YRhAuAg in #47, Pt-on-Au substitution, 1-in-8 replacement
functional: hybrid DFT (HSE06)
remark: doubtful
energy of substitution: -1.1 eV

Y5Pd4In in P4/mmm, La substituting for Y (14-fold site), 1 in 20
functional: SG4
density of electronic states g(E) within roughly 0.4 eV on either side of the Fermi level: 0.676 states/eV per atom

Ca3Bi2Sb in #162
functional: hybrid DFT (HSE06)
calculated electronic gap between occupied and empty levels: 0.000 eV

ZrTiAs2Te2 in Imm2
functional: DFT (PBEsol)
remark: without LO-TO splitting
highest optical phonon frequency at Γ: 287 1/cm

YAuCuIn, thin film exposing the (110) face, approximately 10 Å thick, with Cd on the outermost Au sites
functional: MGGAC
calculated Eg: 0.0 eV

Y2Nb16C9 in #160, well-separated dopants
functional: DFT (LDA)
density of electronic states g(E) within roughly 0.4 eV on either side of the Fermi level: 0.642 states/eV per atom

LaAuAs in P3m1, (11-20) surface, 11.0 Å film
functional: HISS
remark: doubtful: it includes the strain energy of another functional's geometry
surface energy per unit area: 0.9 J m⁻²

MnRh5Se8 in #119, neutral Rh vacancy (6-fold site), 28-site supercell
functional: hybrid DFT (HSE06)
remark: doubtful
total spin moment ms of the cell: 7 μ_B
largest local magnetic moment (spin contribution): 4.191 μ_B